Crystal  Case  Functional  Remark  Initial-state Ga 1s core-level shift (CLS) from the mean Ga binding energy in the defect-free film [eV]  Initial-state gallium 1s core-electron binding energy minus that of the same atom without the defect [eV]
low-density amorphous structure of InGaZnO₄ at 4.75 grams per cubic centimetre  Ga atom (bonded to 4 O; 3.33 Å from the defect) at an O vacancy holding two H (charge +2; as one H on metal and a hydroxyl; the missing O was bonded to 1 In, 1 Ga and 1 Zn; nearest metals Ga at 1.8 Å, In at 2.1 Å, Zn at 2.6 Å, Ga at 3.1 Å and Zn at 3.8 Å)  r²SCAN  not checked against measurements; a learned potential made the glass; without the cell's charged background, about 0.2 eV higher per unit of positive charge; with the core hole its sign may differ  -0.20  0.06